Formula & Space group & Method & Result \\
\hline
Cu2YBaGe2 & P-3m1, #164 & PET-OMat-S (machine-learned potential) & shear modulus (Hill average) 33.89 GPa; Young's modulus (Hill average) 85.91 GPa; elastic constant C11 127.1 GPa; elastic constant C12 26.90 GPa; elastic constant C13 43.65 GPa; elastic constant C33 78.91 GPa \\
GaMn2Re & Fm-3m, #225 & MACE-MPA-0 (machine-learned potential) & shear modulus (Hill average) 65.04 GPa; Young's modulus (Hill average) 177.1 GPa; elastic constant C11 236.8 GPa; elastic constant C12 201.9 GPa; elastic constant C44 143.7 GPa; Poisson's ratio (Hill average) 0.362 \\
MgCa2S3 & Immm, #71 & MACE-MPA-0 (machine-learned potential) & shear modulus (Hill average) 40.04 GPa; Young's modulus (Hill average) 98.27 GPa; Poisson's ratio (Hill average) 0.227; longitudinal speed of sound in a polycrystal 6.634 km/s; transverse speed of sound in a polycrystal 3.942 km/s; elastic Debye temperature 467.0 K \\
PbMg2GeP2As2 & C2, #5 & PET-MAD-S 1.6+D3(BJ) (machine-learned potential) & shear modulus (Hill average) 24.45 GPa; Young's modulus (Hill average) 64.15 GPa; highest zone-centre vibration of the computed cell 361.6 cm⁻¹; energy of mixing from MgGePAs and MgPbPAs in the I212121 structure 6.706 meV/atom; Poisson's ratio (Hill average) 0.312; longitudinal speed of sound in a polycrystal 4.483 km/s \\